With r²SCAN, we obtain for Li2ZnGeTe4 in No. 121 a frequency of the lowest Γ-point optical mode (negative values denote imaginary frequencies) of 52.11 cm⁻¹.
Calculations on Hg3Zn3Se4Te2 in No. 8 (at a pressure of 1 GPa) with Stillinger-Weber (force field) yield a frequency of the lowest Γ-point optical mode (negative values denote imaginary frequencies) of 49.03 cm⁻¹.
Calculations on 3R beta-CuCNS in No. 160 (uniaxial strain ∥ [11-20]: +2%) with r²SCAN yield a frequency of the lowest Γ-point optical mode (negative values denote imaginary frequencies) of 117.1 cm⁻¹, a mean electronic dielectric constant ε_∞ of 4.565 and a mean long-wavelength refractive index of 2.136.
Calculations on paramontroseite VO2 in No. 62 (-1.2% (010) biaxial strain) with GGA-PBEsol yield a frequency of the lowest Γ-point optical mode (negative values denote imaginary frequencies) of 41.83 cm⁻¹.
With r²SCAN, we obtain for CdHgZn2S4 in No. 111 (+1.8% shear deformation between [110] and [001]) a frequency of the lowest Γ-point optical mode (negative values denote imaginary frequencies) of 41.35 cm⁻¹.
With HISS, we obtain for Hf5Mg in No. 123 a frequency of the lowest Γ-point optical mode (negative values denote imaginary frequencies) of 60.21 cm⁻¹.
With GGA-PBEsol, we obtain for ZnPtSn in No. 216 a frequency of the lowest Γ-point optical mode (negative values denote imaginary frequencies) of 140.0 cm⁻¹, an electron-phonon mass enhancement parameter λ of 0.471 and an electron mean free path (EMFP) at 300 K of 11.14 nm.
With MACE-MPA-0 (machine-learned potential), we obtain for coloradoite (HgTe) (under biaxial strain of -4.5% in the (001) plane, other dimensions fixed) a frequency of the lowest Γ-point optical mode (negative values denote imaginary frequencies) of 117.3 cm⁻¹.
With HSE, we obtain for Ta7Mo in No. 65 a frequency of the lowest Γ-point optical mode (negative values denote imaginary frequencies) of 92.09 cm⁻¹.
Calculations on Sc3C2 in No. 164 (at a pressure of 5 GPa) with GGA-PBEsol yield a frequency of the lowest Γ-point optical mode (negative values denote imaginary frequencies) of 140.9 cm⁻¹.
With r²SCAN, we obtain for Zn3MoO6 in No. 146 (-2% (0001) biaxial strain) a frequency of the lowest Γ-point optical mode (negative values denote imaginary frequencies) of 66.77 cm⁻¹, a mean electronic dielectric constant ε_∞ of 5.726, a mean long-wavelength refractive index of 2.393 and a birefringence n_∥ − n_⊥ relative to the optic axis of -0.058.
Calculations on Ag2ZnSiO4 in No. 7 (under biaxial strain of +3% in the (001) plane, other dimensions fixed) with HSE yield a frequency of the lowest Γ-point optical mode (negative values denote imaginary frequencies) of 39.62 cm⁻¹.
Calculations on Ag4SnSb in No. 123 (+0.5% (110) biaxial strain) with r²SCAN yield a frequency of the lowest Γ-point optical mode (negative values denote imaginary frequencies) of 39.17 cm⁻¹.
With PET-OMAD-S (machine-learned potential), we obtain for Ca3Zn2Ga in No. 123 (+1% (100) biaxial strain) a frequency of the lowest Γ-point optical mode (negative values denote imaginary frequencies) of 82.19 cm⁻¹.
With r²SCAN, we obtain for SrAgO2 in P4/mmm (-0.8% uniaxial strain along [001]) a frequency of the lowest Γ-point optical mode (negative values denote imaginary frequencies) of 98.52 cm⁻¹.
With MACE-MPA-0 (machine-learned potential), we obtain for rhombohedral LaCuO3 (uniaxial strain ∥ [11-20]: +2.4%) a frequency of the lowest Γ-point optical mode (negative values denote imaginary frequencies) of 71.05 cm⁻¹.
Calculations on Sn2S3 in P-3m1 with r²SCAN+rVV10 yield a frequency of the lowest Γ-point optical mode (negative values denote imaginary frequencies) of -41.99 cm⁻¹.
With PET-OMat-S (machine-learned potential), we obtain for Hf4CN3 in No. 139 a frequency of the lowest Γ-point optical mode (negative values denote imaginary frequencies) of 116.5 cm⁻¹.
Calculations on Ta3Mo2 in I4/mmm with r²SCAN yield a frequency of the lowest Γ-point optical mode (negative values denote imaginary frequencies) of 60.25 cm⁻¹.
Calculations on Mn2B in No. 140 (+1% (100) biaxial strain) with HSE yield a frequency of the lowest Γ-point optical mode (negative values denote imaginary frequencies) of -125.5 cm⁻¹.
With r²SCAN+D3(BJ), we obtain for GePTe3 in No. 148 (+3% (0001) biaxial strain) (remark: doubtful: it relaxed to a cell whose proportions differ from the given one's by over 8%) a frequency of the lowest Γ-point optical mode (negative values denote imaginary frequencies) of 36.04 cm⁻¹.
With GGA-PBEsol, we obtain for Cd5STe4 in R3m (+1.6% uniaxial strain along [1-100]) a frequency of the lowest Γ-point optical mode (negative values denote imaginary frequencies) of 20.68 cm⁻¹.
Calculations on SrZnCdF6 in No. 149 (+1% (0001) biaxial strain) with GGA-PBEsol yield a frequency of the lowest Γ-point optical mode (negative values denote imaginary frequencies) of 62.56 cm⁻¹, a mean electronic dielectric constant ε_∞ of 2.352, a mean long-wavelength refractive index of 1.534 and a birefringence n_∥ − n_⊥ relative to the optic axis of -0.051.
With GGA-PBEsol, we obtain for Ni4AgIn in Cmmm a frequency of the lowest Γ-point optical mode (negative values denote imaginary frequencies) of 106.0 cm⁻¹.